formula	space group	system	functional	remark	result
freestanding (010)-oriented ZrO2 thin film 8 cation layers thick, cut from the ferroelectric orthorhombic Pca2_1 phase	-	polar along c, each face carrying 2 H2O per 27 Å² surface cell	r²SCAN+rVV10	this method missed its lab check	specific surface energy (mean of both faces, relative to the crystal and free H2O at 0 K) -0.1 J m⁻²; E_ads per H2O on the clean slab (negative if exothermic) -1.856 eV
free-standing α-PbO2-type (Pbcn) TiO2(001) slab with 6 cation layers	-	clean slab, indexed to a 4.5 × 5.5 × 4.9 Å bulk cell	HSE06 on r²SCAN+rVV10 geometries	not checked against measurements	specific surface energy (mean of both faces) 1.2 J m⁻²; unsigned vacuum potential jump ΔV_vac between opposite faces 0.00 eV
freestanding (110)-oriented HfO2 thin film 8 cation layers thick, cut from the ferroelectric orthorhombic Pca2_1 phase	-	clean slab at +1.5% equibiaxial strain, polar axis along [001]	LDA on r²SCAN+rVV10 geometries	not checked against measurements	specific surface energy (mean of both faces, relative to the equally strained crystal) 1.8 J m⁻²; energy above the unstrained bulk P21/c phase 616.0 meV per cation; bulk energy change from the unstrained monoclinic (P21/c) phase to the parent crystal at the slab's strain 90.0 meV per cation; unsigned vacuum potential jump ΔV_vac between opposite faces 0.01 eV
(10-11) NbSi2 surface	No. 181	outer planes as cut: NbSi/Si/Si2/Si at depths of 0.0/0.5/1.2/1.8 Å	RPBE//rev-vdW-DF2	not checked against measurements	specific surface energy (at mid-range chemical potentials) 2.0 J m⁻²
NiSi2	-	(553) surface, fluorite structure, unreconstructed, terrace ending in a whole Si-Ni-Si layer, vicinal to (111), lowest-energy edge termination in PBEsol at midway chemical potentials, whose least coordinated atom is Ni with 6 neighbours, stoichiometric	RPBE on rescaled PBEsol geometries	not checked against measurements	specific surface energy 1.0 J m⁻²
RuAl	Pm-3m	(401) surface, unreconstructed, vicinal to Al-ended (100), lowest-energy edge termination in PBEsol at midway chemical potentials, whose least coordinated atom is Al with 6 neighbours, with 0.5 more Al atoms per period than the crystal and its terraces would have	r²SCAN+rVV10 on rescaled PBEsol geometries	not checked against measurements	specific surface energy (chemical potentials midway between the pure elements' limits) 1.9 J m⁻²
free-standing Hf0.5Zr0.5O2 slab (parent phase: monoclinic P21/c, orientation: (100), cation layers: 6)	-	hafnium and zirconium occupying alternate planes, 1 HCl added to each face of the 27 Å² cell	PBEsol on r²SCAN+rVV10 geometries	not checked against measurements	specific surface energy (mean of both faces, relative to the crystal and free HCl at 0 K) 0.6 J m⁻²; relative energy ΔE taking the bulk m-phase (P21/c) and isolated HCl at 0 K as zero 175.8 meV per cation; E_ads per HCl on the clean slab (negative if exothermic) -1.851 eV
Al3Ta	I4/mmm	(101) surface, outer planes as cut: Al/Al/Al/Ta at depths of 0.0/0.9/1.8/2.6 Å, axes: 3.8 × 3.8 × 8.6 Å	r²SCAN+rVV10//rev-vdW-DF2	not checked against measurements	specific surface energy (at mid-range chemical potentials) 2.0 J m⁻²
unsupported w-AlN(11-20) film (P6_3mc, 10 cation layers)	-	uncapped, biaxial strain: +2%	r²SCAN on r²SCAN+rVV10 geometries	not checked against measurements	specific surface energy (mean of both faces, relative to the equally strained crystal) 2.4 J m⁻²; energy relative to the bulk wurtzite (P63mc) phase without strain 435.0 meV per cation; energy of the equally strained crystal that it was cut from relative to the bulk wurtzite (P63mc) phase without strain 19.7 meV per cation; unsigned vacuum potential jump ΔV_vac between opposite faces 0.00 eV
(210) Al2Pt surface	No. 225	outer planes as cut: Al2/Pt/Al2/Pt at depths of 0.0/0.7/1.3/2.0 Å	optB88-vdW//rev-vdW-DF2	not checked against measurements	specific surface energy (at mid-range chemical potentials) 1.6 J m⁻²
(100) CoSi2 surface	No. 225	outer planes as cut: Co/Si2/Co/Si2 at depths of 0.0/1.3/2.7/4.0 Å	optB88-vdW//rev-vdW-DF2	not checked against measurements	specific surface energy (at mid-range chemical potentials) 2.7 J m⁻²
unsupported w-GaN(10-10) film (P6_3mc, 3 cation layers)	-	nothing adsorbed on either face	LDA on r²SCAN+rVV10 geometries	not checked against measurements	specific surface energy (mean of both faces) 1.9 J m⁻²; relative energy (bulk P63mc wurtzite taken as zero) 648.6 meV per cation; unsigned vacuum potential jump ΔV_vac between opposite faces 0.00 eV